Computed values

Cu₂AlInO₄ (copper aluminum indium oxide) in R3̄m, no. 166 by DFT (PBEsol) => electron band mass 0.64 m_0
AgCo2Cu2Al5 in C2/m by DFT-LDA => calculated bandgap 0.00 eV
intermetallic Zr₄Ag₃Pt₅Sn₄ in P4̄3m, no. 215 by DFT (PBEsol) => density of states N(E) averaged over approximately EF ± 0.4 eV 0.407 states/eV per atom
C12H10CuN12 in P-1, -1.5% biaxial strain in the (001) plane by rVV10 (remark: doubtful) => reciprocal of the direction-averaged inverse hole effective mass 5.827 m_0
intermetallic SrPtAl₂ in P2₁/m, no. 11 by DFT (r2SCAN) => bulk elastic modulus 65 GPa
LaCuO₃ (lanthanum copper oxide) in R3̄c, no. 167, uniaxial [0001] strain of -3% by hybrid DFT (HSE06) => calculated bandgap 0.00 eV
SnMo3Se2Te6 in P3m1 by M06-SX => density of states N(E) averaged over approximately EF ± 0.4 eV 0.139 states/eV per atom
K₂NaLaF₆ (potassium sodium lanthanum fluoride) in I4/m, no. 87 by M05 => calculated bandgap 9.12 eV
S4 Se4 Si1 Sn3 in P2/m, no. 10 by rev-vdW-DF2 => volume 23.7 Å³/atom
NbIrGa5 in P4/mmm by PET-OMat-S (machine-learned potential) => volume 16.9 Å³/atom
lithium iron(III) oxide (LiFeO₂) in I4₁/amd, no. 141, spiral magnetic structure, 90° turn angle by DFT-LDA => density of states N(E) averaged over approximately EF ± 0.4 eV 0.740 states/eV per atom, largest single-site spin moment (m_max) 2.328 μ_B; vs experiment: LiFeO2 (tetragonal, I41/amd): ordered moment = 4.5 μB (for Fe, 77 K)
intermetallic Au₄CuZnGa₂ in P4/mmm, no. 123 by WC => density of states N(E) averaged over approximately EF ± 0.2 eV 0.311 states/eV per atom